{"formula": "Al2InGaP4", "sg": "Pm, No. 6", "xc": "GFN1-xTB (tight binding)", "elastic Debye temperature θ_D [K]": 372.7}